Q: What does PBE give for CoIr (R-3m) (2/2 SL)?
A: The (ρλ)_avg over directions is 5.354 10⁻¹⁶ Ω m², the in-plane ρ0 × λ (⊥ c) is 4.859 10⁻¹⁶ Ω m² and the product of resistivity and electron mean free path along the c direction is 6.724 10⁻¹⁶ Ω m².

Task: estimate the PBE result for CoCu (P4/mmm) (1/1 SL).
Answer: (ρλ)_avg over directions 7.325 10⁻¹⁶ Ω m², in-plane ρ0 × λ (⊥ c) 6.981 10⁻¹⁶ Ω m² and product of resistivity and electron mean free path along the c direction 8.128 10⁻¹⁶ Ω m²